With PBEsol on HSE06 geometries, we obtain for the O-vacancy pair (O_{P}–V_{Ga}) in zinc-blende GaP (charge 0, spin 1, about C3v symmetry, nucleus: P with 4 Ga at 2.36 to 2.37 Å, 3.91 Å from the atom with the most spin, mean of 3 alike) (remark: the isotropic part lacks core polarization; in a test radical the isotropic part was over 25% off the all-electron value) an isotropic ³¹P hyperfine coupling a of 10.7 MHz and an axial ³¹P hyperfine coupling b (A∥ = a + 2b) of 7.10 MHz.